Computed values

| compound | space group | theory | result | measured |
|---|---|---|---|---|
| FeAl2O4 (iron aluminate) | Imma, No. 74 | r2SCAN+U shifted to the HSE06 gap | refractive index at 589 nm (along a) 1.85; refractive index at 589 nm (along b) 1.85; refractive index at 589 nm (along c) 1.84 | FeAl2O4 (spinel, Fd-3m): refractive index = 1.83 (at 589 nm) |
| C16H8Cl2N2O2S2 | P-1, No. 2 | r2SCAN+rVV10 shifted to the HSE06 gap | refractive index at 589 nm (nearly perpendicular to the bc plane) 1.48; refractive index at 589 nm (at 38° from b) 2.06; refractive index at 589 nm (at 36° from c) 2.55 | - |
| As6Cu7O24Pb2 | P-1, No. 2 | r2SCAN shifted to the HSE06 gap | refractive index at 589 nm (at 15° from b) 1.95; refractive index at 589 nm (at 23° from a) 2.01; refractive index at 589 nm (at 28° from c) 2.05 | - |
| BeBr4InRb | P21/m, No. 11 | r2SCAN+rVV10 shifted to the HSE06 gap | refractive index at 589 nm (perpendicular to the bc plane) 1.95; refractive index at 589 nm (along b) 1.98; refractive index at 589 nm (along c) 1.99 | - |
| FeO6PoSr | C2, No. 5 | r2SCAN+U shifted to the HSE06 gap | refractive index at 589 nm (at 19° from c) 2.13; refractive index at 589 nm (at 21° from a) 2.67; refractive index at 589 nm (along b) 2.73 | - |
| K2HgBr4 (potassium tetrabromomercurate) | Pbam, No. 55 | r2SCAN+rVV10 shifted to the HSE06 gap | refractive index at 589 nm (along a) 1.88; refractive index at 589 nm (along b) 1.99; refractive index at 589 nm (along c) 1.91 | - |
| CrLa2N4 | Pnma, No. 62 | r2SCAN shifted to the HSE06 gap | refractive index at 589 nm (along a) 3.24; refractive index at 589 nm (along b) 3.06; refractive index at 589 nm (along c) 3.01 | - |
| I3Na2Rb | Immm, No. 71 | r2SCAN+rVV10 shifted to the HSE06 gap | refractive index at 589 nm (along a) 1.79; refractive index at 589 nm (along b) 1.81; refractive index at 589 nm (along c) 1.81 | - |